Simulation summary

the gas-phase reaction Al(CH3CH(CH3)O)(CH3)2 + SiH3NHSiH3 → Al(CH3CH(CH3)O)(N(SiH3)2)(CH3) + CH4, second reactant: a molecular model of an imide bridge; surface modeled: silicon nitride / ωB97X-D3(BJ) / change in entropy from reactants to products at 298 K and 1 bar -57.1 J/(mol K) / ZPE correction to ΔH_rxn 2.3 kJ/mol
Al₀.₈₃Sc₀.₁₇N (wurtzite), Gd content 4.17% of cation sites, fully relaxed, single Al₃₈Sc₈Gd₂N₄₈ SQS / r2SCAN (remark: not checked against measurements) / lattice constant a 3.213 angstrom / c-axis length 5.053 angstrom
HF₂⁻ attack in aqueous solution that breaks the Si–Si bond of SiHF-Si on a (100)-type edge of a ten-atom silicon cage passivated with hydrogen, 3 extra explicit H2O, [etchant] = 1 M, associative pathway / ωB97M-V/SMD//B3LYP-D4 (remark: this method missed its lab check; B3LYP-D4 and ωB97M-V disagree, so the saddle may be misplaced) / gas-phase electronic contribution to the activation free energy at 25 °C -98.3 kJ/mol / implicit-solvent correction to the activation free energy at 25 °C 91.1 kJ/mol / zero-point correction to the Gibbs free energy barrier at 25 °C 9.5 kJ/mol / thermal enthalpy term in the activation free energy at 25 °C -1.2 kJ/mol / activation entropy term −TΔS‡ at 25 °C 59.0 kJ/mol
the gas-phase ligand exchange B(CH3)3 + SiH2Cl2 → BCl(CH3)2 + SiH2ClCH3 / transition-state theory with Eckart tunneling on ωB97M-V//ωB97X-D3(BJ) (remark: not checked against measurements) / log10 of the high-pressure-limit rate constant (cm³ molecule⁻¹ s⁻¹) at 100 °C -39.2 / log10 of the high-pressure-limit rate constant (cm³ molecule⁻¹ s⁻¹) at 200 °C -34.1 / log10 of the high-pressure-limit rate constant (cm³ molecule⁻¹ s⁻¹) at 300 °C -30.7 / log10 of the high-pressure-limit rate constant (cm³ molecule⁻¹ s⁻¹) at 400 °C -28.3